DFT results

1. HgCd$_{2}$BeSe$_{4}$ [Pm, monoclinic]: DFT-PBE (remark: without LO-TO splitting) highest optical phonon frequency at Γ 461 1/cm
2. VTaSc$_{2}$O$_{8}$ [I-4, tetragonal], -1.5% isotropic strain within the (001) plane: PET-MAD-S 1.6 (machine-learned potential) E$_{strained}$ − E$_{unstrained}$ 6.112 meV atom⁻¹, average in-plane stress (tensile positive) -6.234 GPa
3. In2Ga2AlAs5 [Cm], +1.5% uniaxial strain along [001]: MACE-MPA-0 (machine-learned potential) E$_{strained}$ − E$_{unstrained}$ 0.714 meV atom⁻¹, tension-positive uniaxial stress 0.623 GPa
4. Zn$_{2}$HgCdTe$_{4}$ [R3m, rhombohedral]: PET-OMAD-S (machine-learned potential) bulk modulus B 44 GPa
5. SbPbPO$_{6}$ [P312, trigonal]: PBEsol0 calculated smallest direct gap 4.842 eV
6. Ba2ZrPbO6 [P4/mmm], -1.5% biaxial strain in the (001) plane: DFT-PBE (remark: doubtful) E$_{strained}$ − E$_{unstrained}$ 6.679 meV atom⁻¹
7. hexagonal GaMn$_{3}$: DFT-PBE (remark: not the ground state) E$_{form}$ 0.0 eV/atom
8. SnZnMgO$_{4}$ [Imma, orthorhombic]: rigid-ion Morse (force field) bulk modulus B 146 GPa
9. NbAlSr$_{2}$O$_{6}$ [P4/mmm, tetragonal]: DFT-r2SCAN E$_{form}$ -3.3 eV/atom
10. Ga$_{2}$NP [P3m1, trigonal], +3% isotropic strain within the (0001) plane: SevenNet-l3i5 (machine-learned potential) E$_{strained}$ − E$_{unstrained}$ 15.19 meV atom⁻¹, average in-plane stress (tensile positive) 5.013 GPa
11. Ti$_{3}$C$_{2}$Ge [P6$_{3}$/mmc, hexagonal]: DFT-PBE atomic volume 12 A^3/atom
12. AlScCu$_{2}$O$_{4}$ [P2/m, monoclinic]: DFT-PBE wavenumber of the lowest-lying optical phonon at the Brillouin zone centre (negative if imaginary) 62.84 1/cm, mean electronic dielectric constant ε$_{∞}$ 5.820